{"formula": "MnFe2PdNi2", "sg": "P4mm", "case": "(110) surface, 3.7 Å film", "xc": "PBEsol+DMFT", "highest long-lived on-site d-electron moment in the paramagnetic (PM) phase [μ_B]": 3.992, "largest instantaneous d-shell magnetic moment [μ_B]": 4.065}
{"formula": "TiMnRhCo", "sg": "F-43m", "xc": "PBEsol+DMFT", "highest long-lived on-site d-electron moment in the paramagnetic (PM) phase [μ_B]": 3.708, "largest instantaneous d-shell magnetic moment [μ_B]": 3.838}
{"formula": "MnCo2Ga8(110) surface", "sg": "Cmmm", "case": "6.4 Å film", "xc": "PBEsol+DMFT", "highest long-lived on-site d-electron moment in the paramagnetic (PM) phase [μ_B]": 2.128, "largest instantaneous d-shell magnetic moment [μ_B]": 2.651}
{"formula": "CsNiAs", "sg": "P-1", "xc": "PBEsol+DMFT", "highest long-lived on-site d-electron moment in the paramagnetic (PM) phase [μ_B]": 0.133, "largest instantaneous d-shell magnetic moment [μ_B]": 1.016, "quasi-particle mass in units of the bare band mass": 1.330}
{"formula": "CoPt2Cu2", "sg": "R-3m", "xc": "PBEsol+DMFT", "highest long-lived on-site d-electron moment in the paramagnetic (PM) phase [μ_B]": 1.629, "largest instantaneous d-shell magnetic moment [μ_B]": 1.877}
{"formula": "Ga2Te5", "sg": "I4/m", "case": "Pd_{Te} (4-fold site), 1 in 20", "xc": "PBEsol+DMFT", "highest long-lived on-site d-electron moment in the paramagnetic (PM) phase [μ_B]": 0.009, "largest instantaneous d-shell magnetic moment [μ_B]": 0.660}
{"formula": "Co3NiCu2", "sg": "P-6m2", "xc": "PBEsol+DMFT", "highest long-lived on-site d-electron moment in the paramagnetic (PM) phase [μ_B]": 0.852, "largest instantaneous d-shell magnetic moment [μ_B]": 1.635, "quasi-particle mass in units of the bare band mass": 2.221}
{"formula": "K2NiF4-type Sr2RuO4(001) surface", "case": "19.0 Å film", "xc": "PBEsol+DMFT", "highest long-lived on-site d-electron moment in the paramagnetic (PM) phase [μ_B]": 0.929, "largest instantaneous d-shell magnetic moment [μ_B]": 1.770, "quasi-particle mass in units of the bare band mass": 1.977}
{"formula": "WCo5PtAl", "sg": "Amm2", "xc": "PBEsol+DMFT", "highest long-lived on-site d-electron moment in the paramagnetic (PM) phase [μ_B]": 0.598, "largest instantaneous d-shell magnetic moment [μ_B]": 1.563, "quasi-particle mass in units of the bare band mass": 1.712}
{"formula": "Mn2FeInN", "sg": "P4/mmm", "case": "neutral Fe vacancy, 30-atom cell", "xc": "PBEsol+DMFT", "highest long-lived on-site d-electron moment in the paramagnetic (PM) phase [μ_B]": 3.203, "largest instantaneous d-shell magnetic moment [μ_B]": 3.443}
{"formula": "marcasite-type NiSe2", "sg": "Pnnm", "case": "(100) surface, 4.8 Å film", "xc": "PBEsol+DMFT", "highest long-lived on-site d-electron moment in the paramagnetic (PM) phase [μ_B]": 0.370, "largest instantaneous d-shell magnetic moment [μ_B]": 1.059, "quasi-particle mass in units of the bare band mass": 1.781}
{"formula": "Hf3Ru4Fe", "sg": "P4/mmm", "case": "V_{Hf}^× (8-fold site), 32-atom cell", "xc": "PBEsol+DMFT", "highest long-lived on-site d-electron moment in the paramagnetic (PM) phase [μ_B]": 2.870, "largest instantaneous d-shell magnetic moment [μ_B]": 3.030}
{"formula": "NbMoO5", "sg": "P4/nmm", "xc": "PBEsol+DMFT", "highest long-lived on-site d-electron moment in the paramagnetic (PM) phase [μ_B]": 0.367, "largest instantaneous d-shell magnetic moment [μ_B]": 1.591, "quasi-particle mass in units of the bare band mass": 1.322}
{"formula": "eta-Ti3Cu3O", "xc": "PBEsol+DMFT", "highest long-lived on-site d-electron moment in the paramagnetic (PM) phase [μ_B]": 0.302, "largest instantaneous d-shell magnetic moment [μ_B]": 1.641}
{"formula": "Hf3Rh2Co", "sg": "P4/mmm", "case": "Ir_{Rh}, 12.5% Ir", "xc": "PBEsol+DMFT", "remark": "doubtful: the result may owe much to the strain of another method's geometry", "highest long-lived on-site d-electron moment in the paramagnetic (PM) phase [μ_B]": 0.439, "largest instantaneous d-shell magnetic moment [μ_B]": 1.464}
{"formula": "ZrTiAg", "sg": "Cm", "xc": "PBEsol+DMFT", "highest long-lived on-site d-electron moment in the paramagnetic (PM) phase [μ_B]": 0.124, "largest instantaneous d-shell magnetic moment [μ_B]": 1.663, "quasi-particle mass in units of the bare band mass": 1.112}
{"formula": "InMnBr3", "sg": "Pnma", "xc": "PBEsol+DMFT", "highest long-lived on-site d-electron moment in the paramagnetic (PM) phase [μ_B]": 4.871, "largest instantaneous d-shell magnetic moment [μ_B]": 4.884}
{"formula": "Fe2CoPdNi2", "sg": "C2/m", "case": "(100) surface, 7.5 Å film", "xc": "PBEsol+DMFT", "highest long-lived on-site d-electron moment in the paramagnetic (PM) phase [μ_B]": 2.737, "largest instantaneous d-shell magnetic moment [μ_B]": 2.887}
{"formula": "Ti2NbMn3", "sg": "P4/mmm", "xc": "PBEsol+DMFT", "highest long-lived on-site d-electron moment in the paramagnetic (PM) phase [μ_B]": 0.445, "largest instantaneous d-shell magnetic moment [μ_B]": 1.976, "quasi-particle mass in units of the bare band mass": 1.386}
{"formula": "SrFe2P4", "sg": "I4/mmm", "case": "S substituting for P, 1 in 16", "xc": "PBEsol+DMFT", "highest long-lived on-site d-electron moment in the paramagnetic (PM) phase [μ_B]": 0.261, "largest instantaneous d-shell magnetic moment [μ_B]": 1.687}
{"formula": "HfMn4P2(100) surface", "sg": "P42/mnm", "case": "10.1 Å film", "xc": "PBEsol+DMFT", "highest long-lived on-site d-electron moment in the paramagnetic (PM) phase [μ_B]": 3.369, "largest instantaneous d-shell magnetic moment [μ_B]": 3.564}
{"formula": "RhCo(100) surface", "sg": "I41/amd", "case": "3.6 Å film", "xc": "PBEsol+DMFT", "highest long-lived on-site d-electron moment in the paramagnetic (PM) phase [μ_B]": 1.575, "largest instantaneous d-shell magnetic moment [μ_B]": 1.897}
{"formula": "TbRu3B2", "sg": "P6/mmm", "case": "O_{B}, 16.7% O", "xc": "PBEsol+DMFT", "highest long-lived on-site d-electron moment in the paramagnetic (PM) phase [μ_B]": 0.096, "largest instantaneous d-shell magnetic moment [μ_B]": 1.514}
{"formula": "BaSrMnO4", "sg": "I4mm", "case": "Y_{Sr}, 1 in 4", "xc": "PBEsol+DMFT", "highest long-lived on-site d-electron moment in the paramagnetic (PM) phase [μ_B]": 3.322, "largest instantaneous d-shell magnetic moment [μ_B]": 3.501}
{"formula": "TiTaN", "sg": "P3m1", "xc": "PBEsol+DMFT", "highest long-lived on-site d-electron moment in the paramagnetic (PM) phase [μ_B]": 0.056, "largest instantaneous d-shell magnetic moment [μ_B]": 1.487}
{"formula": "Mn5B2Ge", "sg": "Fmmm", "xc": "PBEsol+DMFT", "highest long-lived on-site d-electron moment in the paramagnetic (PM) phase [μ_B]": 1.727, "largest instantaneous d-shell magnetic moment [μ_B]": 2.547}
{"formula": "Hf6VCN6", "sg": "I4/mmm", "case": "W substituting for Hf (site 3 of 3), 8.33% W", "xc": "PBEsol+DMFT", "highest long-lived on-site d-electron moment in the paramagnetic (PM) phase [μ_B]": 0.748, "largest instantaneous d-shell magnetic moment [μ_B]": 1.934}
{"formula": "Mg5Rh6P", "sg": "C2/m", "xc": "PBEsol+DMFT", "highest long-lived on-site d-electron moment in the paramagnetic (PM) phase [μ_B]": 0.051, "largest instantaneous d-shell magnetic moment [μ_B]": 1.079}
{"formula": "NiAg2CuO4", "sg": "P2/m", "xc": "PBEsol+DMFT", "highest long-lived on-site d-electron moment in the paramagnetic (PM) phase [μ_B]": 1.798, "largest instantaneous d-shell magnetic moment [μ_B]": 1.852}
{"formula": "Co7Pd", "sg": "P-6m2", "case": "V_{Co}^× (site 1 of 3), 24-atom cell", "xc": "PBEsol+DMFT", "highest long-lived on-site d-electron moment in the paramagnetic (PM) phase [μ_B]": 1.063, "largest instantaneous d-shell magnetic moment [μ_B]": 1.708}
{"formula": "Fe2CoNi4", "sg": "R3m", "xc": "PBEsol+DMFT", "highest long-lived on-site d-electron moment in the paramagnetic (PM) phase [μ_B]": 1.819, "largest instantaneous d-shell magnetic moment [μ_B]": 2.380}
{"formula": "Fe4RhPt", "sg": "F-43m", "case": "V_{Rh}^×, 24-atom cell", "xc": "PBEsol+DMFT", "highest long-lived on-site d-electron moment in the paramagnetic (PM) phase [μ_B]": 2.124, "largest instantaneous d-shell magnetic moment [μ_B]": 2.539}